DFT results

With transition-state theory on HSE06-D3(BJ)//r²SCAN+rVV10, we obtain for trimethylindium adsorbed on a full inhibitor layer of aniline (bound by aniline + OH* → C6H6N* + H2O; 4.5 per nm²) on OH-terminated amorphous Al$_{2}$O$_{3}$ (7.2 OH nm⁻²) (1.11 nm² surface unit cell) (remark: not checked against measurements; one patch of a glass that a learned potential made; the slab has a lower form; with estimated vibrations) an Arrhenius E$_{a}$ for molecular desorption at 250 °C of 0.42 eV, a log10(k$_{des}$/s⁻¹) for molecular desorption at 150 °C of 11.3, a log10(k$_{des}$/s⁻¹) for molecular desorption at 250 °C of 12.3 and a log10(k$_{des}$/s⁻¹) for molecular desorption at 350 °C of 12.9.

With optB88-vdW//r²SCAN+rVV10, we obtain for the reaction [C6H6N]* + Si(OH)(OtBu)3 → OH* + [C6H6N]Si(OtBu)3* (Si(OH)(OtBu)3 = tris(tert-butoxy)(hydroxy)silane) at a full inhibitor layer of aniline (bound by aniline → C6H6N* + ½ H2; 2.7 per nm²) on clean tungsten (110) surface (1.48 nm² surface unit cell) (remark: not checked against measurements) a reaction energy to the adsorbed products, relative to the separated reactants of -0.80 eV.

With transition-state theory on r²SCAN+rVV10, we obtain for (cyclopentadienyl)indium adsorbed on a full inhibitor layer of butanethiol (bound by BuSH → C4H9S* + ½ H2; 5.6 per nm²) on TiN(100) (clean surface) (1.78 nm² slab cell, gas phase at 10 Pa) (remark: not checked against measurements; the reference layer relaxed to a lower form; with estimated vibrations) a common logarithm of the fraction of sites occupied by the intact molecule at equilibrium at 250 °C, disregarding reactions of -10.4.

Calculations on the reaction [C6H4FN]H* + Ru(EtCp)2 → [C6H4FN]Ru(EtCp)* + EtCpH (Ru(EtCp)2 = bis(ethylcyclopentadienyl)ruthenium) at a full inhibitor layer of FC6H4NH2 (bound by FC6H4NH2 → C6H5NF* + ½ H2; 2.5 per nm²), less one molecule per cell, on bare Ru(0001) (1.57 nm² cell) with optB88-vdW//r²SCAN+rVV10 (remark: not checked against measurements) yield a transition-state energy relative to the separated reactants of 1.54 eV, an E$_{TS}$ − E$_{IS}$, with the adsorbed state as initial state (IS) of 2.72 eV, a reaction energy to the adsorbed products, relative to the separated reactants of 0.89 eV and a net reaction energy with reactants and products at infinite separation of 0.59 eV.

With ωB97M-V//r²SCAN+rVV10, we obtain for the reaction O-H* + HfCpCl3 → O-HfCl3* + CpH (HfCpCl3 = trichloro(cyclopentadienyl)hafnium) at a full inhibitor layer of aniline (bound by aniline + OH* → C6H6N* + H2O; 4.2 per nm²), less one molecule per cell, on amorphous HfO2 with 6.7 OH per nm² (1.19 nm² cell) (remark: not checked against measurements; one patch of a glass that a learned potential made) a transition-state energy relative to the separated reactants of 0.59 eV, an E$_{TS}$ − E$_{IS}$, with the adsorbed state as initial state (IS) of 1.54 eV, a transition-state destabilization by the inhibitor (positive if raised), inhibited minus uninhibited surface at their respective best sites of 1.72 eV, a reaction energy to the adsorbed products, relative to the separated reactants of -0.13 eV and a net reaction energy with reactants and products at infinite separation of 0.48 eV.

Calculations on the reaction N-H* + Ir(acac)3 → N-Ir(acac)2* + Hacac (Ir(acac)3 = tris(acetylacetonato)iridium) on amorphous Si3N4 with 4.3 NH2 and 4.3 NH per nm² (2.33 nm² cell, gas at 10 Pa) with transition-state theory on ωB97M-V//r²SCAN+rVV10 (remark: r2SCAN+rVV10 missed its lab check on sticking probabilities; its edge-sharing tetrahedra may be unusually reactive; one patch of a glass that a learned potential made; the slab has a lower form) yield an Arrhenius E$_{a}$ of the reaction from the adsorbed state at 250 °C of 1.73 eV, a log10 k$_{fwd}$ (k$_{fwd}$ in s⁻¹, adsorbed reactant) at 250 °C of -4.6, a common logarithm of the rate coefficient for the reverse process (per second) at 250 °C of 4.8 and a log10 of the reactive uptake coefficient at 250 °C of -13.5.

With r²SCAN+rVV10, we obtain for the reaction Ru(EtCp)2 → C14H17Ru* + H* (by C-H scission; Ru(EtCp)2 = bis(ethylcyclopentadienyl)ruthenium) at a full inhibitor layer of aniline (bound by aniline → C6H6N* + ½ H2; 3.9 per nm²) on bare Cu(100) (1.01 nm² cell) a Bader net atomic charge of the reacting C at the saddle point of -0.18 e and a Bader net atomic charge of the reacting H at the saddle point of -0.12 e.

With transition-state theory on optB88-vdW//r²SCAN+rVV10, we obtain for the reaction Co(CO)2* + H2 → CoH(CO)2* + H* (with that H on an atom that held the fragment) on amorphous SiO$_{2}$ carrying chemisorbed O-Co(CO)$_{2}$* (from CoCp(CO)2 + O-H*, CpH eliminated), 4.1 OH per nm² (1.45 nm² slab cell, gas phase at 10 Pa) (remark: not checked against measurements; a higher saddle may lie on the way; a lower path may exist; one patch of a glass that a learned potential made; other bonds change too; the precursor's own reaction is doubtful; the slab has a lower form; with estimated vibrations) a log10 k$_{fwd}$ (k$_{fwd}$ in s⁻¹, adsorbed reactant) at 250 °C of 4.0.